Relaxed structures from a DFT study of Ga on Hf's site near the interface of amorphous HfO2 on amorphous In3GaZn2O8

They can include metastable forms and reference structures, such as a clean host or a free molecule. Learned potentials proposed many of the starting structures, and made any amorphous part.

A periodic cell (Ga11Hf39In30O160Zn20, net moment 1 μB), relaxed in r2SCAN:
260
Lattice="11 0 0 0 11 0 0 0 26.6804" pbc="T T T"
In 1.717 9.144 0.244
O 4.283 5.693 0.337
O 4.976 0.001 0.525
O 3.471 8.201 0.741
Ga 0.983 4.133 0.77
In 9.512 1.772 0.865
O 10.542 5.261 0.865
O 0.581 2.337 0.953
Zn 5.045 1.857 1.093
O 0.423 7.657 1.083
O 6.963 5.293 1.528
Zn 6.933 7.413 1.464
O 7.43 9.559 1.465
O 8.892 7.26 1.596
In 9.632 9.327 1.772
In 4.828 9.462 1.942
O 0.69 10.133 1.851
In 1.773 0.924 2.056
In 3.695 6.423 2.146
O 1.89 4.864 2.196
Zn 7.214 0.333 2.265
In 8.887 5.216 2.322
O 9.228 0.362 2.426
O 3.493 2.133 2.41
Ga 0.746 6.417 2.417
O 6.476 2.237 2.479
Zn 5.918 4.057 2.542
O 9.3 3.168 2.742
O 5.38 7.575 2.781
O 3.094 10.369 2.944
O 2.143 7.264 3.29
Zn 3.087 3.663 3.537
O 4.583 4.964 3.542
O 5.791 10.657 3.518
O 10.543 5.857 3.689
Zn 4.252 0.798 3.776
In 1.562 9.17 3.755
Zn 7.818 2.405 3.932
O 10.302 9.073 3.879
O 0.696 1.499 4.009
In 10.979 3.646 4.114
O 7.934 5.629 4.244
In 10.035 0.184 4.435
In 5.783 6.582 4.69
In 9.244 7.391 4.698
O 8.073 0.679 4.919
O 7.279 8.092 4.908
O 1.885 3.807 5.051
In 6.671 9.961 5.336
O 3.554 1.436 5.4
O 7.069 3.093 5.624
O 9.772 3.705 5.742
O 3.896 6.915 5.766
O 1.891 9.131 5.809
Ga 8.066 4.67 5.876
In 1.589 1.556 6.133
In 2.66 5.305 6.347
O 4.75 9.768 6.331
O 10.836 0.219 6.414
O 6.303 5.47 6.369
O 9.896 8.058 6.553
Ga 3.43 8.473 6.622
Ga 4.253 0.487 6.841
In 7.668 1.46 6.927
Zn 5.509 3.587 6.887
Zn 0.337 9.297 6.935
O 7.5 10.394 7.209
O 5.594 1.592 7.4
O 8.787 5.434 7.447
O 0.997 5.646 7.48
O 3.829 4.189 7.576
In 10.544 4.096 7.74
O 2.713 0.463 7.807
O 0.864 2.414 7.939
Ga 9.129 7.184 7.938
O 9.081 2.353 8.107
Zn 6.49 6.049 8.173
O 3.007 8.144 8.436
In 10.403 0.667 8.534
O 7.525 7.646 8.747
O 6.379 4.067 8.804
O 0.544 9.816 8.838
Zn 1.395 6.766 9.023
In 7.054 9.765 9.119
O 10.374 7.081 9.291
Zn 5.43 1.345 9.411
Zn 2.133 2.11 9.379
In 2.665 10.021 9.425
In 4.382 4.475 9.619
O 4.922 10.429 9.592
O 7.288 1.162 9.74
O 9.109 10.073 9.727
In 8.029 3.346 9.795
O 10.027 4.299 9.827
O 5.353 6.418 9.766
O 4.016 2.47 9.919
O 2.69 5.696 10.199
Ga 10.529 8.844 10.27
O 10.47 1.276 10.507
In 3.769 7.424 10.639
O 2.301 0.567 10.728
O 1.286 7.966 10.731
Ga 9.777 5.967 10.808
In 6.995 7.114 11.056
O 6.589 9.136 11.143
O 1.665 3.061 11.184
O 7.987 5.303 11.188
In 8.601 0.587 11.266
O 9.143 7.715 11.351
In 10.629 3.093 11.645
O 3.482 9.2 11.588
Ga 5.105 10.173 11.581
O 8.513 2.719 11.794
Zn 0.777 0.417 11.858
In 3.562 1.979 11.963
O 4.061 4.125 12.082
In 2.053 4.896 12.084
O 10.832 9.723 12.078
O 5.418 0.925 12.247
O 10.873 5.298 12.182
O 5.257 6.849 12.468
In 1.373 8.366 12.797
Zn 8.091 4.27 12.922
O 8.067 10.706 13.033
In 9.137 8.822 13.136
O 10.798 1.518 13.158
Ga 4.995 5.186 13.226
O 2.266 6.511 13.446
O 2.586 1.008 13.564
O 5.182 9.878 13.666
O 6.408 4.17 13.764
O 1.207 3.919 13.935
O 10.69 7.586 13.938
O 7.675 7.684 14.015
Zn 5.814 8.054 13.953
Hf 6.36 0.427 14.211
O 9.259 4.661 14.408
Hf 0.072 5.665 14.396
Zn 3.369 10.393 14.36
Zn 9.771 0.73 14.695
Hf 1.169 2.059 14.692
O 2.25 8.79 14.718
O 4.334 5.327 14.981
O 5.211 1.951 15.065
O 8.075 0.412 15.402
Hf 3.116 6.973 15.389
O 0.472 10.952 15.384
Zn 8.304 6.721 15.516
O 10.412 2.429 15.681
Hf 5.835 3.909 15.733
O 4.884 7.987 15.666
O 1.52 5.847 15.96
O 2.463 2.411 16.219
O 5.837 10.775 16.172
O 10.024 5.989 16.28
O 3.1 10.759 16.311
O 7.504 2.805 16.351
Hf 9.261 3.908 16.414
O 6.995 5.44 16.364
Hf 1.355 9.752 16.658
Hf 4.346 1.241 16.834
O 7.643 7.939 17.029
Hf 5.809 8.936 17.187
Hf 7.788 0.922 17.32
O 4.702 3.41 17.326
O 2.52 7.835 17.331
O 10.812 8.301 17.386
O 0.102 4.088 17.62
Hf 0.631 6.427 17.712
O 9.486 10.679 17.651
Hf 1.982 3.309 17.917
O 8.616 4.623 18.229
O 5.939 1.274 18.313
O 9.207 2.042 18.314
Hf 7.085 6.015 18.333
Hf 9.035 8.808 18.314
O 5.307 7.378 18.412
O 4.495 9.882 18.529
O 7.224 10.026 18.513
O 1.283 10.669 18.481
O 3.354 1.892 18.671
O 2.174 5.141 18.764
O 0.874 2.126 19.146
Hf 10.468 0.536 19.252
Hf 3.578 8.126 19.321
Hf 5.246 3.007 19.431
O 5.98 4.83 19.357
Hf 10.029 3.632 19.46
O 10.665 5.81 19.534
O 8.364 7.172 19.482
O 1.44 7.667 19.725
O 9.995 9.476 19.992
Hf 5.899 10.692 20.032
Hf 2.492 0.657 20.075
O 6.799 2.417 20.529
O 4.497 1.009 20.727
Hf 1.507 5.732 20.664
O 3.597 6.583 20.651
O 2.71 9.667 20.699
O 9.829 1.892 20.756
O 8.69 4.458 20.755
O 5.099 9.036 20.925
O 0.643 0.149 21.019
O 4.258 3.666 21.11
O 0.444 3.955 21.128
Hf 9.283 6.294 21.136
Hf 0.699 9.04 21.168
O 7.339 10.636 21.381
O 2.284 1.907 21.722
O 0.079 6.933 21.891
Hf 7.473 3.449 22.038
Hf 0.311 2.079 22.134
O 8.018 7.529 22.105
Hf 4.389 5.475 22.174
O 6.386 5.161 22.4
O 2.257 5.598 22.546
Hf 4.14 2.114 22.627
Hf 3.892 9.094 22.565
Hf 8.191 9.461 22.631
O 1.946 8.512 22.792
O 10.211 9.365 22.757
O 4.141 0.002 23.112
O 8.813 5.27 23.15
O 6.158 2.288 23.28
O 8.83 2.569 23.307
O 4.784 7.329 23.264
O 4.029 4.015 23.571
O 0.746 0.57 23.743
Hf 7.234 6.529 23.827
Hf 1.31 6.828 23.815
O 0.355 3.098 23.965
Ga 9.888 4.212 24.238
O 7.248 8.594 24.239
O 8.612 10.819 24.217
Hf 7.528 1.578 24.635
O 3.258 1.831 24.623
Hf 10.538 10.195 24.631
O 10.845 5.827 24.826
O 3.719 9.148 24.846
O 6.129 0.069 24.891
O 5.675 5.735 24.992
O 2.768 6.301 25.053
Hf 4.125 0.059 25.249
O 0.571 8.428 25.21
Hf 1.262 1.778 25.357
Hf 3.853 4.291 25.524
O 7.761 3.412 25.631
O 8.251 6.355 25.59
Hf 4.446 7.355 25.589
O 9.203 3.427 25.906
O 10.624 0.67 26.012
O 2.02 3.683 26.043
Hf 7.311 9.784 26.041
O 9.32 9.085 26.209
Hf 9.994 6.998 26.309
O 2.297 0.178 26.41
O 5.218 3.157 26.403
Zn 6.643 4.805 26.408
O 7.847 0.853 26.616
O 6.014 8.246 26.562

A periodic cell (Ga11Hf39In30O160Zn20, net moment 1 μB), relaxed in r2SCAN:
260
Lattice="11 0 0 0 11 0 0 0 26.6804" pbc="T T T"
O 4.357 5.766 0.34
In 1.71 9.25 0.267
O 5.051 0.053 0.524
Ga 0.835 4.107 0.723
O 3.457 8.268 0.724
In 9.647 1.873 0.932
O 10.513 5.432 0.964
Zn 5.045 1.91 1.064
O 0.358 7.835 1.169
O 7.038 5.301 1.375
Zn 6.905 7.372 1.381
O 7.416 9.679 1.456
O 8.825 7.368 1.684
In 9.628 9.405 1.787
In 1.901 0.975 1.926
O 0.591 2.632 1.916
In 4.867 9.508 1.923
O 0.699 10.256 1.908
O 1.937 5.078 1.976
Zn 7.201 0.481 2.134
In 3.641 6.533 2.108
Zn 5.891 4.148 2.345
O 3.57 2.183 2.409
In 8.877 5.266 2.368
Ga 0.711 6.468 2.417
O 9.205 0.425 2.456
O 6.421 2.302 2.494
O 5.394 7.616 2.746
O 9.138 3.205 2.785
O 3.137 10.424 2.915
Zn 3.017 3.824 3.273
O 2.099 7.36 3.302
O 4.608 5.027 3.44
O 5.804 10.741 3.481
O 10.501 5.93 3.697
In 1.531 9.28 3.689
Zn 4.244 0.866 3.806
O 10.255 9.121 3.894
Zn 7.712 2.435 3.961
In 10.995 3.394 3.983
O 0.667 1.298 4.275
O 7.87 5.627 4.255
In 9.925 0.153 4.499
In 5.765 6.575 4.643
In 9.222 7.404 4.646
O 1.859 3.966 4.78
O 7.262 8.097 4.905
O 7.99 0.71 4.952
In 6.627 9.966 5.278
O 3.487 1.356 5.462
O 7.051 3.103 5.697
O 9.795 3.667 5.651
O 3.834 6.923 5.66
O 1.839 9.334 5.75
Ga 8.101 4.651 5.855
In 1.526 1.147 6.22
In 2.606 5.282 6.203
O 4.73 9.732 6.288
O 6.285 5.499 6.37
O 10.633 0.044 6.516
O 9.895 7.928 6.543
Ga 3.345 8.486 6.499
Ga 4.249 0.43 6.873
Zn 5.5 3.607 6.859
In 7.623 1.424 6.973
Zn 0.301 9.178 6.96
O 7.417 10.357 7.193
O 5.548 1.6 7.404
O 3.828 4.246 7.491
O 8.798 5.313 7.46
O 1.022 5.524 7.479
In 10.574 3.978 7.672
O 2.732 0.308 7.885
O 0.848 2.255 7.918
Ga 9.137 7.056 7.932
O 9.074 2.327 8.092
Zn 6.357 6.066 8.18
O 2.836 8.096 8.236
In 10.316 0.579 8.563
O 7.527 7.555 8.745
O 6.323 4.084 8.802
O 0.493 9.758 8.85
Zn 1.47 6.729 8.97
In 7.015 9.671 9.086
Zn 2.128 1.93 9.344
O 10.405 7.018 9.279
Zn 5.402 1.305 9.414
In 2.64 9.79 9.502
In 4.305 4.462 9.56
O 4.964 10.375 9.588
O 7.273 1.195 9.694
O 9.045 10.025 9.721
In 8.007 3.357 9.752
O 10.04 4.237 9.798
O 5.265 6.43 9.832
O 3.976 2.442 9.881
O 2.64 5.641 10.231
Ga 10.507 8.796 10.245
O 10.426 1.191 10.526
O 2.305 0.446 10.723
O 1.332 8.012 10.693
Ga 9.795 5.903 10.777
In 7.003 7.061 11.008
In 3.751 7.183 11.126
In 8.515 0.552 11.248
O 1.643 2.946 11.192
O 7.998 5.252 11.17
O 6.647 9.096 11.168
O 9.159 7.656 11.33
In 10.592 3.027 11.594
O 3.541 9.151 11.586
Ga 5.145 10.122 11.566
Zn 0.768 0.381 11.848
O 8.481 2.682 11.762
In 3.557 1.914 11.926
O 4.052 4.07 12.088
In 2.021 4.777 12.108
O 10.806 9.686 12.071
O 5.426 0.885 12.231
O 10.861 5.23 12.175
O 5.398 6.758 12.551
In 1.337 8.332 12.778
Zn 8.03 4.198 12.905
In 9.13 8.786 13.104
O 8.082 10.699 13.055
O 10.797 1.49 13.153
O 2.592 6.584 13.166
Ga 4.974 5.097 13.271
O 2.585 0.969 13.546
O 5.205 9.848 13.679
O 6.382 4.083 13.811
O 10.705 7.487 13.867
O 1.213 3.904 13.954
Zn 5.865 8.04 14.004
O 7.721 7.7 14.086
Hf 6.346 0.421 14.235
Zn 3.373 10.354 14.337
O 9.193 4.557 14.407
Hf 10.96 5.571 14.382
Zn 9.758 0.684 14.665
Hf 1.18 2.004 14.689
O 2.235 8.76 14.658
O 4.298 5.293 15.003
O 5.175 1.917 15.104
O 8.062 0.435 15.408
Hf 3.123 6.993 15.354
O 0.467 10.929 15.383
O 10.405 2.406 15.638
Zn 8.272 6.715 15.59
O 4.887 7.971 15.686
Hf 5.79 3.894 15.789
O 1.473 5.905 15.821
O 2.442 2.351 16.226
O 5.847 10.755 16.192
O 9.981 5.942 16.251
O 3.102 10.703 16.286
O 7.452 2.799 16.384
Hf 9.229 3.849 16.437
O 6.93 5.445 16.393
Hf 1.352 9.723 16.689
Hf 4.324 1.186 16.869
O 7.629 7.929 17.077
Hf 5.8 8.929 17.225
Hf 7.773 0.911 17.332
O 2.471 7.826 17.268
O 4.609 3.402 17.351
O 10.781 8.28 17.392
O 0.145 4.105 17.566
Hf 0.642 6.411 17.657
O 9.455 10.673 17.672
Hf 2.039 3.317 17.909
O 9.254 2.095 18.183
O 8.624 4.656 18.214
O 5.931 1.272 18.329
Hf 7.072 6.023 18.368
Hf 9.03 8.796 18.371
O 5.294 7.388 18.451
O 4.482 9.906 18.534
O 7.209 10.02 18.546
O 1.281 10.667 18.475
O 3.351 1.864 18.689
O 2.18 5.186 18.715
O 0.896 2.143 19.11
Hf 10.485 0.563 19.214
O 5.967 4.804 19.335
Hf 10.062 3.68 19.419
Hf 3.605 8.157 19.417
Hf 5.227 2.993 19.469
O 10.682 5.869 19.502
O 8.343 7.172 19.531
O 1.496 7.722 19.764
O 10.005 9.482 20.011
Hf 2.47 0.703 20.137
Hf 5.881 10.706 20.058
O 6.808 2.422 20.525
O 9.803 1.944 20.634
O 4.493 1.044 20.749
O 8.704 4.476 20.724
Hf 1.532 5.769 20.653
O 3.625 6.563 20.664
O 2.69 9.73 20.768
O 5.046 9.033 20.921
O 0.596 0.19 21.011
O 0.459 3.989 21.039
O 4.255 3.693 21.143
Hf 9.311 6.292 21.179
Hf 0.689 9.074 21.214
O 7.305 10.612 21.41
O 2.246 1.935 21.76
O 0.104 6.962 21.893
Hf 7.532 3.439 22.028
Hf 0.208 2.141 22.108
O 8.085 7.565 22.149
Hf 4.414 5.497 22.235
O 6.424 5.194 22.394
O 2.253 5.623 22.55
Hf 3.869 9.139 22.621
Hf 4.125 2.165 22.664
Hf 8.199 9.498 22.692
O 1.938 8.539 22.848
O 10.221 9.397 22.817
O 4.178 0.045 23.126
O 8.878 2.345 23.12
O 8.889 5.251 23.167
O 6.171 2.374 23.282
O 4.733 7.364 23.285
O 4.032 4.067 23.64
O 0.601 0.671 23.73
O 0.358 3.262 23.813
Hf 7.313 6.525 23.83
Hf 1.315 6.821 23.844
O 7.216 8.631 24.258
O 8.604 10.845 24.312
Ga 9.843 4.218 24.542
Hf 7.582 1.725 24.63
O 3.215 1.857 24.579
Hf 10.523 10.24 24.706
O 6.145 0.206 24.928
O 10.864 5.874 24.929
O 3.745 9.213 24.866
O 5.753 5.791 24.997
O 2.786 6.306 25.081
Hf 1.147 1.94 25.247
Hf 4.133 0.138 25.26
O 8.168 3.575 25.303
O 0.575 8.474 25.253
Hf 3.897 4.325 25.616
O 8.304 6.447 25.607
Hf 4.485 7.383 25.573
Hf 7.296 9.89 26.026
O 10.837 0.605 26.195
O 10.618 3.186 26.197
Zn 6.908 4.689 26.227
O 9.308 9.165 26.249
O 2.204 3.51 26.303
O 5.364 3.2 26.378
Hf 10.02 7.091 26.366
O 2.378 0.297 26.503
O 6.01 8.339 26.587
O 7.925 1.009 26.66

A periodic cell (Ga11Hf39In30O160Zn20, charge +1), relaxed in r2SCAN:
260
Lattice="11 0 0 0 11 0 0 0 26.6804" pbc="T T T"
O 8.598 3.587 0.196
In 1.718 9.146 0.23
O 4.227 5.612 0.368
O 5.009 10.989 0.509
O 3.453 8.171 0.744
Ga 1.059 4.134 0.77
In 9.487 1.774 0.914
O 0.585 2.352 0.943
O 10.657 5.325 0.887
Zn 5.219 1.846 1.036
O 0.357 7.748 1.103
Zn 6.918 7.412 1.48
O 7.444 9.572 1.483
O 6.915 5.34 1.582
O 8.88 7.237 1.568
In 9.635 9.323 1.762
O 0.689 10.185 1.842
In 4.827 9.447 1.923
In 1.813 0.952 2.021
In 3.69 6.392 2.174
O 1.867 4.807 2.279
In 8.88 5.187 2.288
Zn 7.232 0.306 2.371
O 9.229 0.365 2.442
O 3.56 2.139 2.361
Ga 0.708 6.406 2.359
O 6.514 2.237 2.526
Zn 5.925 4.05 2.559
O 5.353 7.576 2.794
O 9.354 3.195 2.856
O 3.1 10.378 2.897
O 2.104 7.259 3.231
O 5.776 10.638 3.526
Zn 3.116 3.623 3.551
O 4.591 4.946 3.57
O 10.527 5.882 3.672
In 1.54 9.175 3.66
Zn 4.251 0.795 3.758
O 10.285 9.091 3.861
O 0.718 1.511 3.999
Zn 7.856 2.448 3.985
In 0.021 3.702 4.136
O 7.944 5.624 4.26
In 10.042 0.209 4.427
In 5.802 6.579 4.685
In 9.25 7.387 4.686
O 8.071 0.683 4.92
O 7.293 8.107 4.857
O 1.913 3.804 5.062
In 6.666 9.953 5.339
O 3.548 1.42 5.387
O 7.092 3.111 5.669
O 3.872 6.93 5.678
O 1.86 9.206 5.694
O 9.804 3.72 5.756
Ga 8.087 4.688 5.906
In 1.592 1.521 6.125
In 2.675 5.329 6.345
O 4.739 9.769 6.289
O 10.83 0.216 6.384
O 6.315 5.511 6.391
O 9.904 8.036 6.544
Ga 3.381 8.5 6.511
Ga 4.243 0.474 6.845
Zn 5.528 3.603 6.915
Zn 0.357 9.282 6.911
In 7.659 1.448 6.953
O 7.491 10.38 7.202
O 5.582 1.591 7.386
O 8.811 5.415 7.476
O 1.018 5.638 7.486
O 3.847 4.225 7.574
In 10.579 4.09 7.746
O 2.712 0.421 7.819
O 0.877 2.387 7.926
Ga 9.151 7.163 7.945
O 9.094 2.348 8.097
Zn 6.418 6.083 8.207
O 2.881 8.151 8.255
In 10.41 0.665 8.518
O 7.533 7.628 8.748
O 6.362 4.098 8.816
O 0.512 9.826 8.797
Zn 1.477 6.813 9.003
In 7.041 9.743 9.112
Zn 2.171 2.007 9.339
O 10.408 7.077 9.294
Zn 5.421 1.333 9.404
In 2.666 9.878 9.464
In 4.35 4.496 9.628
O 4.951 10.41 9.582
O 7.287 1.185 9.705
O 9.089 10.066 9.716
In 8.026 3.361 9.776
O 10.043 4.287 9.822
O 5.302 6.455 9.839
O 4.017 2.473 9.902
O 2.664 5.708 10.244
Ga 10.526 8.856 10.243
O 10.466 1.248 10.497
O 2.321 0.504 10.704
O 1.331 8.089 10.683
Ga 9.797 5.957 10.798
In 7.026 7.112 11.025
In 3.787 7.252 11.099
In 8.579 0.578 11.243
O 1.674 3.009 11.191
O 8.007 5.292 11.18
O 6.639 9.141 11.167
O 9.163 7.704 11.347
In 10.625 3.067 11.604
O 3.533 9.2 11.606
Ga 5.141 10.167 11.568
Zn 0.79 0.417 11.841
O 8.51 2.709 11.769
In 3.566 1.952 11.94
O 4.075 4.121 12.075
In 2.041 4.837 12.115
O 10.817 9.732 12.079
O 5.431 0.919 12.241
O 10.877 5.278 12.185
O 5.401 6.803 12.549
In 1.356 8.381 12.781
Zn 8.058 4.236 12.904
O 8.092 10.733 13.044
O 10.815 1.528 13.145
In 9.149 8.828 13.123
O 2.587 6.627 13.203
Ga 5.001 5.138 13.264
O 2.591 1.003 13.556
O 5.205 9.875 13.681
O 6.402 4.11 13.797
O 10.725 7.533 13.884
O 1.224 3.952 13.961
Zn 5.877 8.076 14.002
O 7.731 7.728 14.081
Hf 6.364 0.434 14.221
Zn 3.374 10.383 14.339
O 9.198 4.625 14.418
Hf 10.977 5.617 14.392
Zn 9.763 0.734 14.663
Hf 1.169 2.051 14.688
O 2.232 8.786 14.697
O 4.315 5.308 14.997
O 5.192 1.935 15.089
O 8.076 0.431 15.41
Hf 3.138 7.001 15.353
O 0.468 10.959 15.381
Zn 8.281 6.717 15.568
O 10.413 2.438 15.659
O 4.894 7.986 15.681
Hf 5.813 3.896 15.765
O 1.487 5.928 15.86
O 2.45 2.378 16.228
O 5.848 10.765 16.184
O 9.996 5.965 16.278
O 3.102 10.724 16.299
O 7.476 2.802 16.383
Hf 9.243 3.878 16.436
O 6.954 5.444 16.388
Hf 1.344 9.753 16.661
Hf 4.329 1.209 16.843
O 7.632 7.938 17.059
Hf 5.809 8.94 17.216
Hf 7.781 0.914 17.329
O 4.652 3.409 17.346
O 2.518 7.832 17.319
O 10.803 8.29 17.383
O 0.121 4.1 17.601
Hf 0.638 6.419 17.679
O 9.479 10.677 17.665
Hf 1.998 3.304 17.919
O 8.613 4.63 18.235
O 5.918 1.266 18.309
O 9.227 2.061 18.28
Hf 9.035 8.804 18.332
Hf 7.067 6.011 18.357
O 5.296 7.376 18.434
O 4.488 9.89 18.543
O 7.221 10.029 18.535
O 1.279 10.676 18.484
O 3.344 1.872 18.683
O 2.173 5.154 18.754
Hf 10.472 0.546 19.247
O 0.877 2.145 19.156
Hf 3.565 8.137 19.323
Hf 5.219 2.987 19.423
O 5.984 4.801 19.382
Hf 10.037 3.649 19.456
O 10.665 5.815 19.526
O 8.351 7.172 19.491
O 1.439 7.682 19.725
O 9.997 9.477 20.006
Hf 5.901 10.714 20.05
Hf 2.48 0.663 20.106
O 6.786 2.353 20.492
O 4.48 1.018 20.75
O 9.827 1.902 20.737
O 8.683 4.463 20.749
Hf 1.495 5.752 20.655
O 3.588 6.604 20.669
O 2.704 9.674 20.715
O 5.102 9.056 20.948
O 0.631 0.165 21.034
O 4.269 3.659 21.125
Hf 9.271 6.308 21.143
O 0.423 3.969 21.153
Hf 0.699 9.045 21.18
O 7.339 10.656 21.394
O 2.264 1.929 21.753
O 0.072 6.953 21.885
Hf 7.427 3.435 21.968
Hf 0.28 2.1 22.143
O 7.982 7.556 22.087
Hf 4.376 5.471 22.171
O 6.372 5.162 22.403
O 2.243 5.595 22.541
Hf 4.13 2.115 22.64
Hf 3.903 9.074 22.585
Hf 8.192 9.471 22.631
O 1.959 8.495 22.802
O 10.213 9.383 22.777
O 8.808 5.357 23.113
O 4.095 10.995 23.121
O 8.799 2.579 23.207
O 6.153 2.307 23.279
O 4.849 7.302 23.295
O 4.02 4.029 23.581
O 0.763 0.59 23.765
Hf 7.189 6.554 23.805
Hf 1.309 6.818 23.821
O 0.287 3.111 24.021
Ga 9.841 4.269 24.183
O 8.611 10.868 24.189
O 7.275 8.606 24.26
Hf 7.546 1.592 24.619
Hf 10.529 10.229 24.637
O 3.322 1.86 24.677
O 10.817 5.825 24.839
O 6.127 0.074 24.86
O 3.748 9.118 24.857
O 2.765 6.313 25.047
O 5.707 5.682 25.06
Hf 4.133 0.041 25.241
O 0.55 8.438 25.211
Hf 1.263 1.805 25.375
O 8.599 3.365 25.414
Hf 4.005 4.195 25.545
O 8.231 6.303 25.597
Hf 4.437 7.304 25.62
O 10.579 0.746 25.998
O 2.127 3.659 26.08
Hf 7.28 9.811 26.057
O 9.3 9.113 26.204
O 5.532 3.111 26.294
Hf 9.972 7.027 26.303
O 2.286 0.174 26.399
Zn 6.878 4.786 26.41
O 7.817 0.871 26.584
O 5.995 8.257 26.592
